Simulation summary

crystal & space group & functional & volume [Å³/atom] \\
\hline
monoclinic Y4PNS2 & P2/m & BEEF-vdW & 20.1 \\
rhombohedral BiGaMg2O6 & R3 & SevenNet-0 (machine-learned potential) & 11.5 \\